DFT results

crystal & symmetry & case & functional & distance from H to B (the nearest B among the neighbors of H and of its starting site) [Å] & stretching force constant between H and B (the nearest B among the neighbors of H and of its starting site) [eV/Å²] & distance from H to B (the 2nd to 4th nearest B among the neighbors of H and of its starting site) [Å] & stretching force constant between H and B (the 2nd to 4th nearest B among the neighbors of H and of its starting site) [eV/Å²] \\
\hline
zinc-blende BP & F-43m & H_P, charge +2, H relaxed off the site & DFT (r2SCAN) & 1.25 & 14.0 & 2.64 & -0.4 \\